| Crystal | Space group | Method | Result |
|---|---|---|---|
| Pt5Fe4 | I4/mmm | r2SCAN meta-GGA | absorption cross section per unit volume of a small sphere in water from 400 to 700 nm 11 μm²/μm³; absorption cross section per unit volume of a small sphere in water from 700 to 1350 nm 3.9 μm²/μm³ |
| Pd4P | Pm | r2SCAN meta-GGA | mean Bader charge on palladium atoms -0.04 e; mean Bader charge on phosphorus atoms 0.18 e |
| Sc3CSb | Cmcm | r2SCAN meta-GGA | 3d-projected local density of states at the Fermi level per eV per scandium atom 0.91; 2p-projected local density of states at the Fermi level per eV per carbon atom 0.071; 5s-projected local density of states at the Fermi level per eV per antimony atom 0.008; 5p-projected local density of states at the Fermi level per eV per antimony atom 0.19 |
| Cu3InS4 | I-42m | r2SCAN meta-GGA | number of 3d electrons per copper atom in filled states 9.6; mean energy of the filled copper 3d states measured from the Fermi level -2.37 eV; number of 5s electrons per indium atom in filled states 1.0; mean energy of the filled indium 5s states measured from the Fermi level -6.77 eV; number of 5p electrons per indium atom in filled states 1.6; number of 3p electrons per sulfur atom in filled states 4.8 |